Calculated properties

SnAuAg$_{7}$ (Imm2, orthorhombic) by PBEsol+D3(BJ) (remark: doubtful: it includes the strain energy of another functional's geometry) -> mixing enthalpy with respect to I4/mmm Au$_{8}$Sn and I4/mmm Ag$_{8}$Sn -18.30 meV atom⁻¹